Calculated properties

| compound | case | method | remark | ¹⁷O NQCC [MHz] | integrated spin magnetization in the atom's Voronoi volume [electrons] |
|---|---|---|---|---|---|
| alpha-quartz SiO$_{2}$ | F-H pair ($\mathrm{F_{O}}$–$\mathrm{H_{i}}$), charge -1, spin 1/2, about C1 symmetry, nucleus: O with 2 Si at 1.59 to 1.71 Å, 3.02 Å from the atom with the most spin | r²SCAN on HSE06 geometries | this charge is never the stable one | -5.40 | 0.029 |
| m-HfO$_{2}$ | substitutional W on the Hf site ($\mathrm{W_{Hf}}$), charge 0, spin 1, about C1 symmetry, nucleus: O with 1 W at 2.02 Å and 2 Hf at 2.06 to 2.15 Å, 2.02 Å from the atom with the most spin | r²SCAN on HSE06 geometries | - | -2.15 | 0.059 |